Within r²SCAN, Be2Hg2ZnS5 (I-4m2) (-1.2% uniaxial strain along [110]) is found to have a mean lateral strain ε_lat of 0.425 %.
graphite (C) (P63/mmc) (+2% uniaxial strain along [1-100]) was studied in r2SCAN+rVV10, where its mean lateral strain ε_lat equals -0.062 %.
alpha-quartz GeO2 (P3_121) (-1.6% [1-100] uniaxial strain) was studied in r²SCAN, where its mean lateral strain ε_lat equals 0.365 %.
Within HSE, CdAs2 (I4_122) (-1.6% [001] uniaxial strain) is found to have a mean lateral strain ε_lat of 0.587 %.
BeZnSe2 (P-4m2) (-2% [001] uniaxial strain) was studied in r²SCAN, where its mean lateral strain ε_lat equals 0.673 %.
AgCu5 (P4/mmm) (+0.75% [110] uniaxial strain) was studied in r²SCAN, where its mean lateral strain ε_lat equals -0.309 %.
Within HSE06+D3, rhombohedral WS2 (-0.8% [1-100] uniaxial strain) is found to have a mean lateral strain ε_lat of 0.176 %.
C40 WSi2 (-1% [1-100] uniaxial strain) was studied in r²SCAN, where its mean lateral strain ε_lat equals 0.193 %.
SrHgSn (P6_3mc) (-1% [0001] uniaxial strain) was studied in r²SCAN, where its mean lateral strain ε_lat equals 0.221 %.
Li2TlGaTe4 (I-4) (-1% [001] uniaxial strain) was studied in r²SCAN, where its mean lateral strain ε_lat equals 0.425 %.
Within GGA-PBEsol, Eu2O2Se (P-3m1) (-3% [11-20] uniaxial strain) is found to have a mean lateral strain ε_lat of 1.067 %.
ZnZrF6 (R-3) (+1.6% [0001] uniaxial strain) was studied in GGA-PBEsol, where its mean lateral strain ε_lat equals -0.629 %.
Within r²SCAN, L10 MnPd (P4/mmm) (-1.5% uniaxial strain along [110]) is found to have a mean lateral strain ε_lat of 0.450 %.
ZrHf2SSe5 (P3m1) (-0.5% [11-20] uniaxial strain) was studied in r2SCAN+rVV10, where its mean lateral strain ε_lat equals 0.095 %.
K2NiF4-type Ba2SnO4 (+2% [110] uniaxial strain) was studied in r²SCAN, where its mean lateral strain ε_lat equals -0.463 %.
Mg2Zn2SSe3 (P3m1) (-1% [11-20] uniaxial strain) was studied in r²SCAN, where its mean lateral strain ε_lat equals 0.306 %.
GaSb (R-3m) (+2% [0001] uniaxial strain) was studied in r²SCAN, where its mean lateral strain ε_lat equals -0.358 %.
BiSeO (I4/mmm) (+1% [001] uniaxial strain) was studied in GGA-PBEsol, where its mean lateral strain ε_lat equals -0.207 %.
Within HSE, AlPbO3 (P-31m) (-0.5% [11-20] uniaxial strain) is found to have a mean lateral strain ε_lat of 0.116 %.
Within r²SCAN, SrAgSCl (P4/nmm) (-2.4% uniaxial strain along [001]) is found to have a mean lateral strain ε_lat of 0.836 %.
Within r²SCAN, TeSeO6 (R-3) (+2.4% uniaxial strain along [0001]) is found to have a mean lateral strain ε_lat of -0.876 %.
Bi2O2Te (I4/mmm) (+3% [001] uniaxial strain) was studied in r²SCAN, where its mean lateral strain ε_lat equals -0.601 %.
ZrTa2Rh9 (P-3m1) (+2% [11-20] uniaxial strain) was studied in r²SCAN, where its mean lateral strain ε_lat equals -0.495 %.
Within r²SCAN, trirutile ZnTa2O6 (-3% [001] uniaxial strain) is found to have a mean lateral strain ε_lat of 1.059 %.
Within r²SCAN, γ''-NbNi3 (I4/mmm) (+1% [110] uniaxial strain) is found to have a mean lateral strain ε_lat of -0.303 %.
Within r²SCAN, MgCdS2 (P3m1) (-3% [1-100] uniaxial strain) is found to have a mean lateral strain ε_lat of 1.065 %.
geikielite (MgTiO3) (R-3) (-2.4% uniaxial strain along [1-100]) was studied in r²SCAN, where its mean lateral strain ε_lat equals 0.711 %.
InAl2BN4 (P-42m) (+1.2% [001] uniaxial strain) was studied in r²SCAN, where its mean lateral strain ε_lat equals -0.368 %.
Within HSE, SrBeSbH (P3m1) (-3% [0001] uniaxial strain) is found to have a mean lateral strain ε_lat of 0.487 %.
CuAu-I ordered InGaAs2 (+2% [001] uniaxial strain) was studied in r²SCAN, where its mean lateral strain ε_lat equals -0.642 %.
Within r²SCAN, MgHg3ZnTe5 (R3m) (-2.4% uniaxial strain along [11-20]) is found to have a mean lateral strain ε_lat of 0.781 %.
HfAlC2 (P4/mmm) (+1.2% [001] uniaxial strain) was studied in r²SCAN, where its mean lateral strain ε_lat equals -0.263 %.